Computed values

Q: What does r2SCAN+U give for LaMn2O5 (space group Pbam) (at 300 K)?
A: The lattice thermal conductivity along the a axis is 8.8 W/m-K, the κ_ph ∥ b is 12 W/m-K and the κ_lat (c axis) is 13 W/m-K.

Q: What does DFT (r2SCAN) give for Y5MgAg4 (space group P4/mmm)?
A: The critical temperature T_c (Coulomb pseudopotential μ* = 0.10) is 0.35 K and the critical temperature T_c (Coulomb pseudopotential μ* = 0.16) is 0.00 K.

Q: What does DFT (r2SCAN) give for Cu2ZnSiSeS3 (space group Cm)?
A: The highest longitudinal piezoelectric constant e is 0.13 C/m2, the largest longitudinal piezoelectric charge coefficient is 1.2 pC/N, the highest shear-mode piezoelectric charge coefficient is 2.2 pC/N, the magnitude of the hydrostatic piezoelectric coefficient d_h is 0.5 pC/N, the largest longitudinal open-circuit electric field per unit uniaxial stress is 15.1 mV m/N and the max. coupling kt² is 0.1 %.

Task: estimate the DFT (r2SCAN) result for LaGaOSe2 (space group Pca21) (remark: signs depend on the cell's orientation).
Answer: d15 coefficient 0.7 pC/N, d24 coefficient 3.9 pC/N, d31 coefficient 1.0 pC/N, d32 coefficient 1.1 pC/N and d33 coefficient -1.1 pC/N

Q: What does r2SCAN and r2SCAN+rVV10 give for BaAg2SnSe2S2 (space group C2)?
A: The ε_∞ is 6.64, the ionic dielectric constant ε_ion is 6.29, the refractive index is 2.58, the n_max − n_min is 0.263, the R (below E_g) is 0.194 and the clamped-ion polarisability is 32.7 Å³ per formula unit.

Q: What does r2SCAN with spin–orbit coupling give for Cu2CdSiSeS3 (space group Cm) (remark: The undoped crystal's own electrons and holes change the coefficient by 10 μV/K or more up to 10¹⁸ per cm³ at 900 K, and the second set's often at heavier doping and lower temperature too. Those values hang on the gap, and on giving electrons and holes the same relaxation time. r2SCAN usually makes a gap too narrow. HSE06 gives these bands a gap of 2.08 eV)?
A: The Seebeck coefficient S of the undoped material at 900 K is -482 μV/K.

Task: estimate the r2SCAN+rVV10 result for NaBaBi (space group P-62m) (for T = 600 K).
Answer: frequency ω at which the normalized cumulative κ_L reaches 50% 35 cm-1 and frequency ω at which the normalized cumulative κ_L reaches 90% 61 cm-1

Q: What does r2SCAN+rVV10 and r2SCAN give for Ba2Zn2Sb2O (space group P63/mmc)?
A: The Fröhlich coupling constant α for electrons is 0.578, the binding energy of the electron polaron is 16 meV, the polaronic electron mass is 0.31 mₑ, the hole polaron coupling constant (Froehlich alpha) is 0.512, the stabilisation energy of the hole polaron is 14 meV and the hole polaron effective mass is 0.35 mₑ.

Q: What does r2SCAN+rVV10 give for KNdS2 (space group R-3m) (for T = 300 K)?
A: The median group velocity v_g of the heat carriers in the direction of maximum thermal conductivity is 1.8 km/s and the median relaxation time τ of the heat carriers in the direction of maximum thermal conductivity is 9.0 ps.

Q: What does r2SCAN with spin–orbit coupling give for Sr3Al2Ge2 (space group Immm) (remark: The undoped crystal's own electrons and holes change the coefficient by 10 μV/K or more up to 10²¹ per cm³ at 300 K, up to 10²¹ at 600 K and up to 10²¹ at 900 K, and the second set's often at heavier doping and lower temperature too. Those values, of which some even have their sign reversed, hang on the overlap, and on giving electrons and holes the same relaxation time. r2SCAN can close a real gap. HSE06 gives these bands no gap)?
A: The 300 K conductivity-to-relaxation-time ratio (undoped) is 110 ×10¹⁸ per Ω m s, the 600 K conductivity-to-relaxation-time ratio (undoped) is 110 ×10¹⁸ per Ω m s and the 900 K conductivity-to-relaxation-time ratio (undoped) is 110 ×10¹⁸ per Ω m s.

Task: estimate the r2SCAN+rVV10 result for ammoniated mercury (space group Pmma) (remark: without LO-TO splitting).
Answer: highest Γ-point phonon frequency 3356 cm-1

Q: What does r2SCAN+rVV10 give for MnMoSe4 (space group P-6m2) (for T = 300 K)?
A: The frequency ω at which the normalized cumulative κ_L reaches 50% is 56 cm-1 and the frequency ω at which the normalized cumulative κ_L reaches 90% is 114 cm-1.